Formula	System	Method	Remark	Through-thickness electric field in the film (positive along P, negative against it) [MV/cm]
Mo/o-HfO₂/Mo stack in short circuit ((001)-oriented Pca2_1 film, (110)-oriented metal)	8 cation planes thick, bcc Mo strained to fit the film, abrupt single-domain model, polarization counted from cubic fluorite, with 1 O removed for each outermost cation at its top interface, polarized toward the top interface	TASK on r²SCAN+rVV10 geometries	not checked against measurements	-7.4
a shorted capacitor of wurtzite Al0.86Sc0.14N (0001) between N-ended WN(0001) electrodes	8 cation planes thick, ordered alloy with zigzag chains of the rarer cation, NiAs-type WN strained to fit the film, abrupt single-domain model	LDA on r²SCAN+rVV10 geometries	not checked against measurements; an electrode reconstructed	1.6